## amorphous gallium zinc oxide with an atomic Ga:Zn ratio of 2:1, Ga atom (bonded to 4 O; 3.29 Å from the defect) at an O vacancy with one H 2.6 Å away (charge -1; as H on metal; the missing O was bonded to 3 Ga; the metals nearest to the vacant site are Ga at 1.4 Å, Ga at 1.6 Å, Ga at 2.2 Å, Ga at 3.4 Å and Zn at 3.4 Å)
DFT-r2SCAN results
remark: such values missed their lab check; a learned potential made the glass; metals trap two of the electrons
⁷¹Ga NMR quadrupolar coupling parameter C_Q: -12.4 MHz
quadrupolar asymmetry parameter ηQ: 0.80

## cubic molybdenum in Im3̄m, large two-dimensional adatom island on the (110) face, no reconstruction, equilibrium shape at 0 K from the energies of steps running along [11̄0], [11̄1] and [001]
LDA on rescaled PBEsol geometries results
remark: the same calculation in r2SCAN+rVV10 missed its lab check
ratio of maximum to minimum island width: 1.34
relative contribution of step edges parallel to [11̄0] to the island perimeter: 8 %
relative contribution of step edges parallel to [11̄1] to the island perimeter: 76 %
relative contribution of step edges parallel to [001] to the island perimeter: 16 %

## TiN/o-Hf₀.₅Zr₀.₅O₂/TiN stack in short circuit ((001)-oriented Pca2_1 film, Ti-terminated (111) electrodes), 8 cation planes thick, ordered alloy, at -1% biaxial strain, rock-salt TiN strained to fit the film, abrupt single-domain model, polarization counted from cubic fluorite
PBEsol with a finer k-mesh on r2SCAN+rVV10 geometries results
remark: the same calculation in HSE06 missed its lab check
electron Schottky barrier height with polarization pointing toward the interface: 0.86 eV

## reaction of Ga(NH₂)₂(NH₃)(NHGa(NH₂)₂(NH₃)) with HF in water to yield GaF(NH₂)₂(NH₃) and Ga(NH₂)₃(NH₃), in pure water, 1 M undissociated molecules, continuum solvation only
ωB97M-V/C-PCM//B3LYP-D4 results
remark: checked against only a few measurements
ΔrG(25 °C): -75.9 kJ/mol

## gaseous HfCpMe, name: (cyclopentadienyl)(methyl)hafnium
binary-encounter-Bethe (BEB) theory on G0W0 levels//ωB97X-D3(BJ) results
remark: not checked against measurements; spin-contaminated
total electron-impact ionization cross section at 50 eV: 21.5 Å²
total electron-impact ionization cross section at 70 eV: 21.9 Å²
total electron-impact ionization cross section at 100 eV: 20.8 Å²
total electron-impact ionization cross section at 200 eV: 15.9 Å²
total electron-impact ionization cross section at 500 eV: 9.15 Å²
total electron-impact ionization cross section at 1000 eV: 5.50 Å²

## amorphous indium gallium oxide with an atomic In:Ga ratio of 1:5, In atom (bonded to 5 O; 2.62 Å from the defect) at an O vacancy (charge +2; the missing O was bonded to 1 In and 2 Ga; nearest metals Ga at 2.4 Å, Ga at 2.6 Å, In at 2.6 Å, In at 3.0 Å and Ga at 3.1 Å)
LAK on r2SCAN geometries results
remark: such values missed their lab check, which had only other elements; a learned potential made the glass; includes a lasting rearrangement of the glass
¹¹⁵In nuclear quadrupole coupling constant (C_Q): 414 MHz

## β-Si₃N₄(101̄0) surface with 4.5 NH₂ groups and 4.5 NH groups per nm², etch step (*N)3Si(OH) + H2O(g) + H2O(g) → (*N)2Si(OH)2 + *NH + H2O(g) (H2O breaking the Si-N back bond, with a second H2O as the proton's relay), supercell cross-section 1.32 nm²
HSE06-D3(BJ)//r2SCAN+rVV10 with a CCSD(T) cluster correction results
remark: r2SCAN+rVV10 missed its lab check on barriers
energy barrier from the adsorbed reactants to the transition state: 2.94 eV
E(TS) − E(separated reactants): 1.75 eV
reverse activation barrier with respect to the adsorbed final state: 1.68 eV

## baddeleyite (zirconium(IV) oxide), phosphorus-for-oxygen substitution, at the 4e position, surrounded by 3 zirconium and 1 oxygen atoms averaging 2.21 Å away
DD-RSH-CAM results
remark: an unsure finite-size correction; this method missed its lab check
E(7+/5+) - E_VBM: 3.15 eV
E_CBM - E(7+/5+): 3.18 eV